First-principles data

At the LDA on r²SCAN+rVV10 geometries level, Cr in place of Al at the 180° domain wall on (10-10) in wurtzite AlN (the zigzag inversion boundary IDB*, charge 0, one defect per 93 Å² of wall, wall moving held flat) (remark: not checked against measurements) shows a domain-wall propagation barrier in the absence of the defect, at equal wall area of 2.976 eV.

According to PBE0-D3(BJ)//ωB97X-D3(BJ), dissociative electron attachment to gas-phase IrClBr yielding IrBr⁻ + Cl (remark: not checked against measurements; a ground state's spin is unsure) has a 0 K thermochemical threshold energy of 2.07 eV.

At the transition-state theory on r²SCAN+rVV10 level, the reaction SiHCl3(g) → SiHCl2* + Cl* (dissociative adsorption) at two neighbouring atoms of a step's edge (bare Si and bare Si) on otherwise hydrogen-covered (000-1) face of 4H-SiC with bilayer steps (2.62 nm² supercell) (remark: this method missed its lab check on barriers; a lower path may exist; a spin crossing wasn't calculated; a structure isn't fully relaxed; its electronic state is in doubt) shows a log10(rate/s⁻¹) per free site from the gas at 1 Torr, 1100 °C of 2.2, a log10(rate/s⁻¹) per free site from the gas at 1 Torr, 1350 °C of 2.3 and a log10(rate/s⁻¹) per free site from the gas at 1 Torr, 1600 °C of 2.3.

According to HSE06-D3(BJ)//r²SCAN+rVV10, the reaction [C4H10O3Si]H* + HfCp(NMe2)3 → [C4H10O3Si]Hf(C5H5)(NMe2)2* + HNMe2 (HfCp(NMe2)3 = (cyclopentadienyl)tris(dimethylamido)hafnium) at a full inhibitor layer of butyltrihydroxysilane (bound by Si(nBu)(OH)3 + NH2* → SiC4H11O3* + NH3; 3.4 per nm²) on a-Si3N4 surface bearing 4.3 NH2 groups and 4.3 NH groups per nm² (surface cell area 1.16 nm²) (remark: not checked against measurements; its edge-sharing tetrahedra may be unusually reactive; one patch of a glass that a learned potential made; the separated products may be too high; the slab has a lower form) has a net reaction energy with reactants and products at infinite separation of -0.60 eV.

At the B2GP-PLYP-D3(BJ)//ωB97X-D3(BJ) level, the gas-phase ion-pair formation e⁻ + AlMeI2 → AlMeI⁺ + I⁻ + e⁻ (remark: not checked against measurements) shows a 0 K thermochemical threshold energy of 7.26 eV.

According to RPBE//rev-vdW-DF2, the transfer of one hydrogen atom from (CH3)2NNH2* to the surface, leaving CH3N(CH2)NH2*, on Ru(0001) initially covered with 1.9 EtCp groups/nm² (supercell area of 1.59 nm²) (remark: the reactant is unbound in this method, so this means little) has a forward activation barrier from the adsorbed reactant of 1.05 eV.

According to DD-RSH-CAM, Mn on Ga's site in wurtzite GaN [P63mc] has a shortest Mn–N bond length, q = -1 of 2.07 angstrom and a Mn dopant offset from the lattice site at q = -1 of 0.01 angstrom.

According to r²SCAN+rVV10, one He atom in non-crystalline Si2N2O (site of lowest insertion energy in one supercell, nearest atom of the unperturbed glass 2.76 Å from its center, tightest contact He–N 2.78 Å) (remark: not checked against measurements; a learned potential made the glass) has a solution energy E_sol (gas-phase reference, negative = bound) of 0.01 eV and a ZPE term in the dissolution energy of 0.03 eV.

At the r²SCAN+rVV10//rev-vdW-DF2 level, the reaction ring-C6* → chain-C6* on Co/Si-terminated CoSi(100) (chain-C6: a chain of bare carbon atoms, ring-C6: a ring of bare carbon atoms) (remark: not checked against measurements; the surface itself rearranges; the slab's lower magnetic state isn't used) shows a ΔE_rxn (species adsorbed separately) of -0.99 eV.

According to HSE06 on r²SCAN geometries, a Ga atom (bonded to 4 O; 2.43 Å from the defect) at interstitial H (charge +1; as a hydroxyl; nearest metals Zn at 2.3 Å, Ga at 2.4 Å, Ga at 2.8 Å, Zn at 3.0 Å and Zn at 3.1 Å) in amorphous Ga-Zn oxide (Ga:Zn = 1:2) (remark: such values missed their lab check; a learned potential made the glass; includes a lasting rearrangement of the glass) has a ⁷¹Ga QCC (C_Q) of 26.4 MHz.

According to ωB97M-V//ωB97X-D3(BJ), gaseous GaMe(OCH2CF3) (name: methyl(2,2,2-trifluoroethoxo)gallium) (remark: not checked against measurements) has an adiabatic electron affinity of 1.87 eV.

At the optB88-vdW//rev-vdW-DF2 level, the reaction Ti(N(CH3)2)3(Cp)* + H* → Ti(N(CH3)2)2(Cp)* + HN(CH3)2* on Si-terminated C54-TiSi2(111) (remark: the same calculation in rev-vdW-DF2 missed its lab check; the saddle is only one stage's, and another may be higher; DFT didn't follow the whole path) shows an E_a relative to separately adsorbed reactants of 0.86 eV.

At the CCSD(T)//PBE0-D3(BJ) level, the gas-phase reaction Al(C2H5)2Cp → Al(C2H5)2 + Cp (remark: not checked against measurements) shows a ΔH_rxn at 298 K of 338.6 kJ/mol.

At the CCSD(T)//ωB97X-D3(BJ) level, the gas-phase dissociative ionization e⁻ + ZrH3 → ZrH2 + H⁺ + 2 e⁻ (remark: not checked against measurements) shows a 0 K thermochemical threshold energy of 16.75 eV.

According to rev-vdW-DF2, SiClF adsorbed on Si-terminated Mo3Si(110) (remark: this method missed its lab check) has a formation energy referenced to gas-phase HF, SiH4, HCl and H2 of -2.86 eV.

At the PBE0-D3(BJ)//ωB97X-D3(BJ) level, gaseous HfEt⁺ (singlet, rearranged, cation of: ethylhafnium) shows a singlet–triplet splitting ΔE_ST (triplet minus singlet, no ZPE) of 0.12 eV.

At the ωB97X-D3(BJ) level, gaseous CoF2Cl⁻ (quartet, anion of: chlorodifluorocobalt) shows a ZPE of 0.107 eV.

According to DD-PBE0, nitrogen substituting for oxygen in amorphous indium gallium zinc oxide (In:Ga:Zn = 1:4:1) (in place of an O atom that had three Ga nearest neighbors at 1.85, 1.91 and 2.01 Å) (remark: a learned potential made the glass; not checked against measurements, and a related check on crystals missed; one site in one model) has a ΔE_rxn of O vacancy filling (½N2 reference, charge 0 → -1, E_F = E_C, negative when favored) of -0.78 eV and a ΔE_rxn of O vacancy filling (½N2 reference, charge +2 → -1, E_F = E_C, negative when favored) of -1.70 eV.

According to PBEsol ΔSCF on r²SCAN geometries, the Al interstitial (Al_i) in c-Si (charge +1, atom: Al with 10 Si at 2.48 to 2.77 Å, part of the defect) (remark: such values missed their lab check, which had only other elements; one k-point can split like atoms by about 0.3 eV) has an Al 2p BE shift referenced to the aluminum-on-silicon defect with charge -1 of 1.89 eV.

According to r²SCAN+rVV10 + harmonic transition-state theory on rescaled rev-vdW-DF2 geometries and vibrations, H migration at Cu(111) (toward the bulk) (the most weakly bound atom of an adsorbed layer of 9.9 H atoms/nm² (5 per cell), with the others left on the surface, from its most stable site on the surface to that up to 2.15 Å deep, no tunneling) (remark: not checked against measurements; the saddle leads to a state with another adatom moved) has a log10 k (k in s⁻¹) at 200 °C of 3.2, a log10 k (k in s⁻¹) at 300 °C of 4.9 and a log10 k (k in s⁻¹) at 400 °C of 6.1.

According to DD-PBE0, interstitial oxygen in amorphous gallium zinc oxide (Ga:Zn = 2:1) (at a site where it rests at charge 0 as a peroxide ion, with O bonded to Ga at 1.89 Å, Ga at 2.00 Å, Zn at 2.45 Å, and O bonded to Zn at 1.97 Å, Ga at 2.07 Å, Fermi level at the conduction band minimum, against ½O2) (remark: a learned potential made the glass; not checked against measurements, and a related check on crystals missed; a single hole may be bound too weakly; one site in one model) has a charged-state formation energy (q = -1) of -0.33 eV.

At the r²SCAN-D4//ωB97X-D3(BJ) level, gaseous BaF (name: barium monofluoride) (remark: not checked against measurements) shows a vertical ionization potential of 4.73 eV, an adiabatic ionisation energy of 4.69 eV, an electron affinity at the fixed neutral geometry of 0.62 eV, an adiabatic electron affinity of 0.64 eV and a negative-ion vertical detachment energy of 0.66 eV.

According to harmonic transition-state theory on RPBE//rev-vdW-DF2, CCHCHCHO* + O* -> CCHCCHO* + OH* on Mo (321) has a log10 of the forward rate constant in site⁻¹ s⁻¹ at 200 °C and unit coverages of -3.6, a log10 of the forward rate constant in site⁻¹ s⁻¹ at 300 °C and unit coverages of -0.7, a log10 of the forward rate constant in site⁻¹ s⁻¹ at 400 °C and unit coverages of 1.4 and a log10 of the reverse rate constant in s⁻¹ at 300 °C, per site at unit coverages of -1.8.

At the HSE06 level, near-interface Si dangling bond (back bonds: 2 Si, 1 O) in a HfO2/SiO2/Si(001) stack (0.5 Å into the Si from interface 4, the lower (001) face of Si against SiO2, total charge 0, reaction: Si-H + H2S → Si-SH + H2) (remark: one path at one site in one model; the products have a lower arrangement; not checked against measurements) shows a ΔE of the final state (reference: passivated site alone at q = 0 and free H2S) of 0.28 eV.